crystal, symmetry, method, result
barium silver carbide (Ba₂AgC), Cmce, r2SCAN, ΔEf -0.18 eV atom⁻¹
manganese zinc arsenide (MnZn₂As₂), Ibam, "r2SCAN+DMFT at 600 K with a fixed double counting, paramagnetic", PM-state E_gap (DMFT) 0.0 eV; maximum DMFT instantaneous local moment √⟨m_z²⟩ 4.15 μB; largest long-lived local moment along one axis in paramagnetic DMFT 4.07 μB